First-principles data

compound  symmetry  method  remark  result
tetragonal Al<sub>2</sub>Ag<sub>6</sub>V  I4/mmm  r2SCAN meta-GGA  -  largest site-resolved magnetic moment 0.93 μB; saturation magnetisation μ_0M_s 0.00 T; absolute value of the spin polarization at E<sub>F</sub> 0.00 %; magnetic energy difference ΔE = E<sub>other</sub> − E<sub>FM</sub> (lowest-energy other order) -23 meV per magnetic atom
trigonal HgSi<sub>7</sub>P<sub>16</sub>O<sub>56</sub>  P-3  r2SCAN meta-GGA  the magnetic order is undecided  largest site-resolved magnetic moment 0.49 μB; saturation magnetisation μ_0M_s 0.02 T